alpha-Na2Si2O5 by r²SCAN -> hull distance 0.0 meV atom⁻¹, crystal binding energy relative to isolated atoms 5.58 eV per atom, density 2.51 g/cm3 [measured: density = 2.48 g/cm³ (α, high-temperature orthorhombic)]